Q: What does MGGAC give for 2H-SiC (P63mc)?
A: The onset of strong absorption (10 per μm) is 5.764 eV, the reflectance at 589 nm is 18.43 %, the refractive index at 589 nm is 2.505, the extinction coefficient at 589 nm is 0.000, the refractive index at 193 nm is 3.689 and the extinction coefficient at 193 nm is 0.608.
When SiC (P63mc) is measured, the refractive index is 2.6686 (2H, at 500 nm).

Task: estimate the r2SCAN result for triclinic K2Al2Se3S (P1).
Answer: onset of strong absorption (10 per μm) 4.474 eV, reflectance at 589 nm 12.64 %, refractive index at 589 nm 2.104, extinction coefficient at 589 nm 0.000, refractive index at 193 nm 2.615 and extinction coefficient at 193 nm 1.381